Q: What does PET-OMat-S (machine-learned potential) give for hexagonal HfZrCSb (space group No. 187)?
A: The elastic constant C<sub>44</sub> is 92.43 GPa, the Poisson's ratio ν<sub>H</sub> in the Hill approximation is 0.289, the longitudinal wave velocity of the polycrystalline aggregate is 4.913 km s⁻¹, the polycrystalline shear wave velocity is 2.677 km s⁻¹ and the Debye temperature Θ<sub>D</sub> from the average sound velocity is 340.7 K.

Task: estimate the HISS result for tetragonal RePt<sub>3</sub> (space group No. 139) (remark: without LO-TO splitting).
Answer: highest-frequency Γ mode without LO–TO splitting 204 cm-1

Task: estimate the r2SCAN result for monoclinic Zr<sub>2</sub>CrMn<sub>2</sub>Fe (space group No. 12) (remark: doubtful).
Answer: average volume per atom 16 A^3/atom

Q: What does PBEsol give for Li2SnSe3 (space group Imm2)?
A: The polycrystalline shear wave velocity is 1.448 km s⁻¹ and the Debye temperature Θ<sub>D</sub> from the average sound velocity is 165.9 K.

Task: estimate the MACE-MPA-0+D3(BJ) (machine-learned potential) result for Mg2Al2S3Te2 (space group P-3m1).
Answer: average volume per atom 24 A^3/atom

Q: What does PET-MAD-S 1.6+D3(BJ) (machine-learned potential) give for BiTeBr (space group P21/m)?
A: The average volume per atom is 36 A^3/atom.

Task: estimate the r2SCAN+rVV10 result for tetragonal Sc<sub>2</sub>Zr<sub>2</sub>FeRuCo<sub>2</sub> (space group No. 107) (+2.4% biaxial strain in the (001) plane).
Answer: average volume per atom 16 A^3/atom

Task: estimate the HSE06 result for Sr2CaIn2As4 (space group C2/m).
Answer: highest Γ-point phonon frequency of the simulation cell 228.6 cm-1

Q: What does SCAN+rVV10 give for FePt2Zr (space group No. 12)?
A: The electronic density of states near the Fermi level (within about 0.4 eV) is 0.447 states/eV per atom, the spin polarisation of the electronic states near the Fermi level is -48.94 % and the largest atomic spin magnetic moment is 2.733 μB.

Q: What does LDA give for cubic NbRuAs (space group No. 216) (remark: doubtful: the gap is so narrow that the bands may be inverted)?
A: The harmonic average of the effective mass of holes over crystal directions is 0.606 m_0.

Task: estimate the rigid-ion Morse (force field) result for rutile germanium dioxide (+1.6% uniaxial strain along [001]).
Answer: E<sub>strain</sub> 3.334 meV/atom and axial stress under uniaxial loading (tensile positive) 7.021 GPa

Q: What does PBEsol give for orthorhombic Al<sub>3</sub>PAsSb (space group No. 20) (at 1.5 GPa)?
A: The average volume per atom is 23 A^3/atom.

Task: estimate the r2SCAN result for rhombohedral InBNP (space group No. 160) (at 15 GPa).
Answer: ΔV/V<sub>0</sub> -8.681 %

Q: What does WC give for tetragonal ordered KNa<sub>0.5</sub>Li<sub>0.5</sub>Se (space group No. 115)?
A: The calculated bandgap energy is 2.3 eV.

Task: estimate the PBEsol result for MnFe3 (space group Pm-3m) (remark: doubtful).
Answer: average volume per atom 10 A^3/atom

Q: What does SevenNet-l3i5 (machine-learned potential) give for hexagonal Hf<sub>2</sub>GeN (space group No. 194) (-1.2% biaxial strain in the (0001) plane)?
A: The lowest zone-centre optic mode frequency (negative when imaginary) is 48.33 cm-1.

Task: estimate the HSE06 result for bromellite (beryllium oxide) (+4.5% shear strain between [1-100] and [11-20]).
Answer: calculated bandgap energy 9.5 eV
In experiments on unstrained BeO (P63mc), the band gap is 10.6 eV.

Task: estimate the PBEsol result for orthorhombic LaAgPdAu (space group No. 47).
Answer: compression modulus 97 GPa

Q: What does MACE-MPA-0 (machine-learned potential) give for MnFe2Co3 (space group P4/mmm)?
A: The average volume per atom is 12 A^3/atom.

Task: estimate the MS-PBEl result for Cu2ZrP2 (space group P-3m1).
Answer: electronic density of states near the Fermi level (within about 0.2 eV) 0.128 states/eV per atom

Task: estimate the PET-OMAD-S (machine-learned potential) result for GaAl2N3 (space group P3m1) (at 1.5 GPa).
Answer: mean κ<sub>lat</sub> (T = 300 K) 135.3 W/m·K, κ<sub>lat</sub> ⊥ c at room temperature 159.5 W/m·K, lattice contribution to the c-axis thermal conductivity at room temperature 86.97 W/m·K and Tr(κ<sub>L</sub>)/3 at room temperature with zero isotopic mass variance 142.7 W/m·K

Q: What does r2SCAN give for HfCo2Ga (space group Fm-3m)?
A: The average volume per atom is 13 A^3/atom.

Task: estimate the r2SCAN result for rhombohedral Mg<sub>3</sub>Sb<sub>2</sub>O<sub>8</sub> (space group No. 166) (remark: doubtful: two programs disagree under PBEsol).
Answer: calculated bandgap energy 2.1 eV

Q: What does rVV10 give for monoclinic TaHf<sub>2</sub>Mo<sub>3</sub>Al<sub>2</sub> (space group No. 5) (on the lattice of TaNb2Mo3Al2)?
A: The calculated bandgap energy is 0.0 eV.